First-principles data

mBEEF run on orthorhombic Au₂PdTi (space group Pmmn, No. 59) finished: electronic density of states near the Fermi level (within about 0.2 eV) = 0.566 states/eV per atom
WC run on orthorhombic nickel trialuminide (NiAl₃) (space group Pmmm, No. 47) finished: electronic density of states near the Fermi level (within about 0.2 eV) = 0.421 states/eV per atom
SCAN run on trigonal Ag₂LaSrAs₂ (space group P3̄m1, No. 164) finished: electronic density of states near the Fermi level (within about 0.2 eV) = 0.360 states/eV per atom
DFT (PBEsol) run on L10 AuCu (space group P4/mmm), -2.4% uniaxial strain along [001], other dimensions held finished: electronic density of states near the Fermi level (within about 0.2 eV) = 0.290 states/eV per atom
DFT (PBEsol) run on orthorhombic La₂CP₃ (space group Imm2, No. 44), at the lattice parameters of La₂B₃C finished: electronic density of states near the Fermi level (within about 0.2 eV) = 0.408 states/eV per atom
DFT (PBEsol) run on orthorhombic InIr₂Zr (space group Pmmm, No. 47) finished: electronic density of states near the Fermi level (within about 0.2 eV) = 0.285 states/eV per atom, mean Fermi speed = 6.740 10⁵ m/s, shear modulus (VRH average) = 82.26 GPa, modulus of elasticity (Hill average) = 217.8 GPa, Drude ħω_p (rms average over x, y and z) = 4.972 eV, ⟨ρλ⟩ (orientational average) = 15.83 10⁻¹⁶ Ω m²
DFT-LDA run on hexagonal Al₂AgPtTi₂ (space group P6̄m2, No. 187) finished: electronic density of states near the Fermi level (within about 0.2 eV) = 0.825 states/eV per atom
HSE06 hybrid DFT run on tetragonal WHfSc₂O (space group P4/mmm, No. 123) finished: electronic density of states near the Fermi level (within about 0.2 eV) = 0.370 states/eV per atom
MS0 run on In3GaPSb3 (space group R3m) finished: electronic density of states near the Fermi level (within about 0.2 eV) = 0.032 states/eV per atom
DFT (PBEsol) run on tetragonal GaV₂ (space group I4/mmm, No. 139) finished: electronic density of states near the Fermi level (within about 0.2 eV) = 0.904 states/eV per atom, mean Fermi speed = 2.679 10⁵ m/s, shear modulus (VRH average) = 92.34 GPa, modulus of elasticity (Hill average) = 235.1 GPa, elastic constant C11 = 255.9 GPa, elastic constant C12 = 161.0 GPa
AM05 run on Nb2Zn (space group I4/mcm) finished: electronic density of states near the Fermi level (within about 0.2 eV) = 0.798 states/eV per atom
r2SCAN meta-GGA run on LaCu2SnGe (space group I4mm) finished: electronic density of states near the Fermi level (within about 0.2 eV) = 0.294 states/eV per atom, Drude ħω_p (rms average over x, y and z) = 4.910 eV, in-plane Drude plasma frequency = 4.827 eV, ωp ∥ c = 5.072 eV, ⟨ρλ⟩ (orientational average) = 16.57 10⁻¹⁶ Ω m², resistivity–mean free path product in the basal plane = 17.57 10⁻¹⁶ Ω m²